First-principles data

With RPA+ on r2SCAN's orbitals, we obtain for Br_i diffusion in Ge (diamond-cubic, q=+1) (remark: r2SCAN's gap at that k-point is only 0.47 eV in one structure, and the RPA is unsure at small gaps; not checked against measurements) a 3D migration barrier of 1.64 eV. With r2SCAN, we obtain for a (112)-oriented Al2S3 surface (I4_1/amd) (top layer a half-occupied layer of AlS2, then AlS2 and S) a mean of the two principal surface stresses (tension positive) of 1.1 N/m. Calculations on a Pr dopant on a Na site (Pr_Na) in ReNa3Rb2O6 (C2/m) (Wyckoff position 4h (0, 0.17, 0.5)) with r2SCAN with HSE06 band edges (remark: further charges may be stable; 4f levels left out) yield a (2+/+) double donor level above the valence band of 2.14 eV and a (2+/+) double donor level below the conduction band of 1.40 eV. Calculations on a Li dopant on a Mg site (Li_Mg) in Sn2BeMgP4 (I-4) (at the allowed chemical potentials that minimize its formation energy) with r2SCAN with HSE06 band edges yield a formation energy at the VBM for charge state 0 of 1.56 eV and a formation energy at the VBM for charge state -1 of 1.61 eV. With HSE06, we obtain for an As dopant on a Si site (As_Si) in Ba2Si3O8 (P2_1/c) (on the 4e position, fractional coordinates 0.15, 0.18, 0.39) a (+/-) transition level above the valence band of 3.67 eV and a (+/-) transition level below the conduction band of 2.63 eV. Calculations on a (10-14)-oriented SrMnC2O6 surface (R-3) (top layer O, then O and SrMnC2O2, from the bulk band edges) with r2SCAN+U yield an electron affinity χ of 1.1 eV. Calculations on a N dopant on a S site (N_S) in GaAuS2 (Cc) (4a position with (x, y, z) = (0.26, 0.17, 0.77)) with r2SCAN with HSE06 band edges (remark: further charges may be stable) yield a luminescence band width at room temperature for capture of an electron by the defect with charge 0 of 0.34 eV. Calculations on a (011)-oriented AgBaP3O9 surface (P2_12_12_1) (top layer BaO, then O, from the bulk band edges) with r2SCAN yield an electron affinity χ of 1.7 eV. Calculations on the (001) surface of MnCoGa (I4mm) (ending in Ga over Co and, on the other side, ending in Mn over Co) with r2SCAN yield a mean surface energy γ of 1.53 J m-2 and a mean surface stress (fxx + fyy)/2 (tension positive) of 3.1 N/m. With r2SCAN with HSE06 band edges, we obtain for a Sm atom occupying an Ag lattice site in Ag10 O13 Si4 (P1̄, No. 2) (crystallographic site 2i, (x, y, z) = (0.21, 0.17, 0.56)) (remark: further charges may be stable; 4f levels left out) a (2+/+) double donor level above the valence band of 1.42 eV, a (2+/+) double donor level below the conduction band of 0.21 eV, a (+/0) donor level above the valence band of 1.58 eV and a (+/0) donor level below the conduction band of 0.05 eV. Calculations on a (001)-oriented Sn2ZnO5 surface (Cmcm) (top layer a half-occupied layer of ZnO, then O) with r2SCAN yield a theoretical Eg(surface) of 1.17 eV. Calculations on a (001)-oriented MnSrBaSe3 surface (Pnma) (top layer Mn, then Se, from the bulk band edges) with r2SCAN+rVV10 yield an electron affinity χ of 3.2 eV. With r2SCAN, we obtain for a (100)-oriented ZnAuCa2 surface (Amm2) (top layer CaZn, then CaAu and, on the other side, top layer CaAu, then CaZn) a mean surface energy γ of 0.78 J m-2 and a mean surface stress (fxx + fyy)/2 (tension positive) of 0.5 N/m. Calculations on a (101)-oriented Co2GdBaO5 surface (P4/mmm) (top layer a half-occupied layer of Ba, then O) with r2SCAN yield a μ_loc (topmost Co atoms) of 2.25 μ_B and a μ_loc (topmost Gd atoms) of 6.86 μ_B. With r2SCAN with HSE06 band edges, we obtain for a Na dopant on a Ba site (Na_Ba) in cubic BaF2 (remark: further charges may be stable) a (0/-) acceptor level above the valence band of 2.81 eV and a (0/-) acceptor level below the conduction band of 5.96 eV. With HSE06, we obtain for In on Cd's site in MgCd4S5 (I-4) a (+/0) donor level above the valence band of 2.54 eV and a (+/0) donor level below the conduction band of 0.04 eV. With r2SCAN, we obtain for a (101)-oriented Al2Ir2NiFeZr2 surface (P-4m2) (top layer FeNi, then 2 Al) a WF of 4.0 eV. Calculations on Sn2Mn3 (Pnma) with r2SCAN yield a saturation magnetization of 1.34 T and a degree of spin polarisation at the Fermi energy of -51 %. Calculations on P_i diffusion in SiC (P6_3mc) (4H, q=+3) with r2SCAN yield a migration energy in the (0 0 1) plane of 1.57 eV and an upper limit on E_mig for 3D diffusion of 2.17 eV. Calculations on the N-Si pair (N_O–Si_Ga) in ZnGaInO4 (P2/m) (ordered alloy structure) with r2SCAN (remark: the host may rearrange around N_O(+2)) yield a binding energy of the complex (N_O²⁺ + Si_Ga⁺ → (N_O-Si_Ga)³⁺, energy cost of separating the pair) of -0.41 eV. With r2SCAN with HSE06 band edges, we obtain for Ga on Ta's site in Sr2GaTaO6 (I4/m) (in the growth that favours it most) (remark: further charges may be stable) a formation energy at the VBM for charge state -1 of 3.63 eV and a formation energy at the VBM for charge state -2 of 4.85 eV. With r2SCAN with HSE06 band edges, we obtain for a Ni dopant on a Sn site (Ni_Sn) in SnZn2SiAs4 (I-4) (remark: further charges may be stable) a FWHM at room temperature of the luminescence from hole capture by a centre of charge -2 of 0.18 eV. Calculations on a (110)-oriented AuBe5-type Ni5Zr surface (F-43m) (top layer a half-occupied layer of Ni, then ZrNi3) with r2SCAN yield a surface energy σ of 2.4 J m-2. With r2SCAN, we obtain for the (210) surface of CsBiNb2O7 (Pmc21) (ending in half a plane of O over NbO2) a change in distance of the outermost O atoms from the slab midplane on relaxation of 0.03 angstrom. With r2SCAN+rVV10 with HSE06 band edges, we obtain for a native Sn interstitial (Sn_i) in alpha-SnSe (at the allowed chemical potentials that minimize its formation energy) a formation energy at the VBM for charge state +4 of 1.22 eV, a formation energy at the VBM for charge state +1 of 1.80 eV and a formation energy at the VBM for charge state 0 of 2.70 eV. Calculations on the (001) surface of SrMnNiP2 (I-4m2) (ending in half a plane of Sr over P) with r2SCAN yield a change in distance of the outermost Sr atoms from the slab midplane on relaxation of -0.41 angstrom. With r2SCAN with HSE06 band edges, we obtain for a Co dopant on a Ti site (Co_Ti) in TiNdNaO4 (P4/nmm) (remark: further charges may be stable; The perfect crystal gains by a distortion that a defect or a carrier set off in another calculation, so it is probably unstable at 0 K, and these numbers are for the undistorted form; 4f levels left out) a (2+/+) double donor level above the valence band of 0.22 eV, a (2+/+) double donor level below the conduction band of 4.06 eV, a (+/0) donor level above the valence band of 1.24 eV, a (+/0) donor level below the conduction band of 3.05 eV, a (0/-) acceptor level above the valence band of 1.81 eV and a (0/-) acceptor level below the conduction band of 2.48 eV. With HSE06, we obtain for a Ba monovacancy (V_Ba) in podlesnoite (BaCa2C2O6F2) (remark: further charges may be stable) a (-/2-) double acceptor level above the valence band of 1.09 eV and a (-/2-) double acceptor level below the conduction band of 5.68 eV. With HSE06, we obtain for a Zr dopant on a La site (Zr_La) in layered perovskite Ti2La2O7 (P2_1) (2a position with (x, y, z) = (0.28, 0.1, 0.61)) a (+/0) donor level above the valence band of 3.86 eV and a (+/0) donor level below the conduction band of 0.70 eV. With HSE06, we obtain for a (10-1)-oriented VRbP2S7 surface (C2) (top layer S, then P, S, S and RbVS, from the bulk band edges) an ionization energy of 6.4 eV. With r2SCAN, we obtain for the (110) surface of Ca5MgZn2 (I4/mcm) (ending in 2 Ca over Ca2Mg2 and, on the other side, ending in Zn over Ca4Zn2) a mean surface energy γ of 0.67 J m-2 and a mean surface stress (fxx + fyy)/2 (tension positive) of -0.1 N/m. With r2SCAN, we obtain for an isolated Ga solute atom in NiAs-type RhTe (remark: it replaces Te) a dissolution enthalpy under solute-saturated conditions of 0.23 eV and a volume change of -8.5 Å³ per solute atom.